Calculated properties

AlSc$_{3}$Ru$_{2}$ [P4/mmm] (in the MgSc$_{3}$Ru$_{2}$ lattice) was studied in AM05, where its calculated bandgap energy equals 0.00 eV.

ordered Si$_{0.5}$Ge$_{0.125}$Sn$_{0.375}$ [Pmm2] (ε$_{biax}$ = +1.6% in the (010) plane) was studied in vdW-DF3-opt1, where its calculated bandgap energy equals 0.00 eV.

AgH$_{4}$MoNO$_{4}$ [I-4] was studied in B1WC, where its calculated bandgap energy equals 4.36 eV.

Within HSE06+D3(BJ), InSbS2Se [P21/m] is found to have a calculated bandgap energy of 1.55 eV.

Within LDA, yttrium oxybromide [R-3m] is found to have a calculated bandgap energy of 3.40 eV.

HgZn3Se2Te2 [R3m] (+2% uniaxial strain along [1-100]) was studied in SCAN+rVV10, where its calculated bandgap energy equals 0.00 eV.

Within HSE06, Sn5C [I-4m2] is found to have a calculated bandgap energy of 0.00 eV.

K$_{2}$AcLaSe$_{4}$ [P2/m] was studied in DSH, where its calculated bandgap energy equals 3.89 eV.

zinc silicon nitride [R3m] ([1-100]–[0001] shear strain: +4.5%) was studied in HSE06, where its calculated bandgap energy equals 2.01 eV.

ordered Si$_{0.4375}$Ge$_{0.5625}$ [P3m1] (uniaxially strained by +0.8% along [0001]) was studied in HISS, where its calculated bandgap energy equals 1.00 eV.

Y6Pd2LiHg3 [I4mm] was studied in HISS, where its calculated bandgap energy equals 0.00 eV.

Ca2PdPtGa4Sn2 [Amm2] was studied in r2SCAN, where its calculated bandgap energy equals 0.00 eV.